Relaxed structures from a DFT study of the reaction CuCl* + H* → Cu* + HCl* on Al-terminated θ-CuAl2(001) precovered with 19.2 H per nm²

They can include metastable forms and reference structures, such as a clean host or a free molecule. Learned potentials proposed many of the starting structures, and made any amorphous part.

A slab (Al64Cu24H28), relaxed in rev-vdW-DF2 with the first 48 atoms held:
116
Lattice="12.0884 0 0 0 12.0884 0 0 0 25" pbc="T T F"
Al 3.979 0.957 6
Al 10.023 0.957 6
Al 0.957 2.065 6
Al 7.001 2.065 6
Al 5.088 3.979 6
Al 11.132 3.979 6
Al 2.065 5.088 6
Al 8.11 5.088 6
Al 3.979 7.001 6
Al 10.023 7.001 6
Al 0.957 8.11 6
Al 7.001 8.11 6
Al 5.088 10.023 6
Al 11.132 10.023 6
Al 2.065 11.132 6
Al 8.11 11.132 6
Cu 0 0 7.218
Cu 6.044 0 7.218
Cu 3.022 3.022 7.218
Cu 9.066 3.022 7.218
Cu 0 6.044 7.218
Cu 6.044 6.044 7.218
Cu 3.022 9.066 7.218
Cu 9.066 9.066 7.218
Al 2.065 0.957 8.435
Al 8.11 0.957 8.435
Al 5.088 2.065 8.435
Al 11.132 2.065 8.435
Al 0.957 3.979 8.435
Al 7.001 3.979 8.435
Al 3.979 5.088 8.435
Al 10.023 5.088 8.435
Al 2.065 7.001 8.435
Al 8.11 7.001 8.435
Al 5.088 8.11 8.435
Al 11.132 8.11 8.435
Al 0.957 10.023 8.435
Al 7.001 10.023 8.435
Al 3.979 11.132 8.435
Al 10.023 11.132 8.435
Cu 0 0 9.653
Cu 6.044 0 9.653
Cu 3.022 3.022 9.653
Cu 9.066 3.022 9.653
Cu 0 6.044 9.653
Cu 6.044 6.044 9.653
Cu 3.022 9.066 9.653
Cu 9.066 9.066 9.653
Al 3.979 0.949 10.683
Al 5.156 9.93 10.746
Al 0.969 2.07 10.886
Al 11.13 4.022 10.918
Al 4.901 4.185 10.925
Al 1.828 4.844 10.938
Al 7.932 4.912 10.912
Al 10.893 10.249 10.937
Al 1.866 10.897 10.927
Al 4.221 7.217 10.973
Al 10.242 7.216 10.953
Al 1.184 7.868 10.954
Al 7.065 8.046 10.953
Al 7.899 10.88 10.97
Al 10.346 1.264 11.079
Al 7.435 1.674 11.102
H 9.048 0.086 11.179
H 3.023 6.029 11.227
H 12.086 9.064 11.193
H 9.072 6.074 11.286
H 6.072 2.929 11.376
H 3.036 11.995 11.656
Cu 6.012 12.001 12.101
Cu 3.047 3.005 12.195
Cu 9.132 3.114 12.184
Cu 0.013 6.036 12.219
Cu 6.062 6.056 12.224
Cu 3.021 9.029 12.211
Cu 9.05 9.071 12.233
Cu 0.06 12.04 12.184
Al 5.237 2.06 12.85
Al 4.121 10.99 13.078
Al 1.999 1.143 13.346
Al 1.31 4.273 13.545
Al 7.37 4.338 13.535
Al 10.352 4.818 13.548
Al 1.833 7.237 13.537
Al 7.867 7.283 13.546
Al 4.86 7.876 13.545
Al 10.276 10.868 13.517
H 9.001 12.042 13.537
H 11.944 3.275 13.58
Al 4.3 4.845 13.572
H 2.942 5.92 13.594
H 9.063 6.029 13.575
Al 10.851 7.808 13.553
H 12.023 9.09 13.553
Al 1.22 10.221 13.568
Al 7.211 10.345 13.56
Al 11.503 1.681 13.706
H 6.135 3.07 13.833
H 5.951 9.168 13.753
H 3.144 0.027 14.012
Al 8.723 1.567 13.982
H 0.987 1.528 14.684
H 10.326 1.546 14.879
H 4.39 7.468 15.018
H 1.438 7.648 15.025
H 1.554 4.457 15.107
H 4.562 4.471 15.094
H 10.569 4.494 15.096
H 7.654 4.608 15.081
H 10.511 7.51 15.079
H 7.468 7.629 15.052
H 1.523 10.619 15.081
H 7.547 10.702 15.077
H 10.651 10.66 15.053
H 7.729 1.617 15.217
